Computed values

| Formula | Symmetry | Theory | Remark | Formation energy [eV per atom] |
|---|---|---|---|---|
| rhombohedral SnPbSSe | R3m | GGA-PBE | - | -0.5 |
| rhombohedral SnAu₄Sb | R3 | RPBE | doubtful: it includes the strain energy of another functional's geometry | 0.0 |
| hexagonal AuAgBa₂As₂ | P-6m2 | GGA-PBE | doubtful: it includes the strain energy of another functional's geometry | -0.8 |
| orthorhombic TiZrSiGe | Pmmm | PET-MAD-S 1.6 (machine-learned potential) | - | -0.5 |
| hexagonal Ir₆GeSi₂ | P-62m | GGA-PBE | - | -0.2 |
| KCaVO4 | Cmcm | PBE+U | - | -2.8 |
| Na2Mn2CS | P4mm | GGA-PBE | doubtful: it includes the strain energy of another functional's geometry | -0.2 |
| hexagonal Ni₆TiHf | P-6m2 | GGA-PBE | - | -0.5 |
| In4Ga2PSb5 | P3m1 | r²SCAN | - | -0.2 |
| Zr4CN3 | R-3m | GGA-PBEsol | - | -1.7 |
| monoclinic SnTaS₄ | P2/m | DFT-LDA | doubtful: it includes the strain energy of another functional's geometry | -0.8 |
| tetragonal CuMo | P4/nmm | GGA-PBEsol | - | 0.2 |
| orthorhombic Sn₄AuPdSb₄ | C222 | DFT-LDA | doubtful: it includes the strain energy of another functional's geometry | -0.1 |
| rhombohedral BiP | R3m | PBE+D3(BJ) | - | 0.0 |
| CoCuSn2 | P-3m1 | MACE-MPA-0 (machine-learned potential) | - | 0.0 |
| rhombohedral SnZrPb₂O₆ | R3m | GGA-PBE | - | -2.0 |
| rhombohedral V₂Mg₃As₃ | R32 | DFT-LDA | doubtful: it includes the strain energy of another functional's geometry | 0.0 |
| monoclinic Ni₂PdCoGe₄ | Pm | GGA-PBE | doubtful: it includes the strain energy of another functional's geometry | -0.3 |
| cubic Ag₇Nb | Im-3m | r²SCAN | - | 0.4 |
| trigonal CdPbS₂ | P3m1 | GGA-PBEsol | - | -0.4 |
| trigonal CuLuS₂ | P3m1 | GGA-PBEsol | - | -1.4 |
| monoclinic Al₂Sc₅LaO₁₂ | Cm | GGA-PBEsol | - | -3.4 |
| cubic AlCuRu | F-43m | PET-OMat-S (machine-learned potential) | - | 0.2 |
| monoclinic TiGe₃Si₂N₈ | Pm | PET-MAD-S 1.6 (machine-learned potential) | - | -0.8 |